Simulation summary

Ca2NiGa2 (space group C2/m) was studied in r2SCAN, where its calcium 3d density of states at the Fermi energy per eV per calcium atom equals 0.38, its nickel 3d density of states at the Fermi energy per eV per nickel atom equals 0.50, its gallium 4s density of states at the Fermi energy per eV per gallium atom equals 0.036 and its gallium 4p density of states at the Fermi energy per eV per gallium atom equals 0.70.
Within r2SCAN, Ti4CuZn (space group P4/mmm) is found to have a titanium 3d density of states at the Fermi energy per eV per titanium atom of 0.82, a copper 3d density of states at the Fermi energy per eV per copper atom of 0.10 and a zinc 3d density of states at the Fermi energy per eV per zinc atom of 0.016.
Pd2Pt9Zn (space group P4/mmm, No. 123) was studied in r2SCAN, where its palladium 4d density of states at the Fermi energy per eV per palladium atom equals 1.56, its platinum 5d density of states at the Fermi energy per eV per platinum atom equals 1.29 and its zinc 3d density of states at the Fermi energy per eV per zinc atom equals 0.011.
La3Rh2Zn4 (space group C2/m, No. 12) was studied in r2SCAN, where its lanthanum 5d density of states at the Fermi energy per eV per lanthanum atom equals 0.96, its lanthanum 4f density of states at the Fermi energy per eV per lanthanum atom equals 0.11, its rhodium 4d density of states at the Fermi energy per eV per rhodium atom equals 0.33 and its zinc 3d density of states at the Fermi energy per eV per zinc atom equals 0.009.